When the gas-phase dissociation SiF3(dmp)⁺ (rearranged) → SiF2(dmp)⁺ + F (dmp: 3-dimethylaminopropyl) is calculated with ωB97M-V//ωB97X-D3(BJ) (remark: not checked against measurements), the dissociation energy at 0 K is 3.33 eV.

We ran DFT-PBEsol on an individual Cu atom on an uncovered InAs(110) substrate (remark: the same calculation in r2SCAN+rVV10 missed its lab check on barriers; the adatom is metastable, as it's lower once it enters or rearranges the surface) and found that its hopping diffusion barrier in the easiest direction is 0.265 eV and its hopping diffusion barrier in the second easiest direction is 0.988 eV.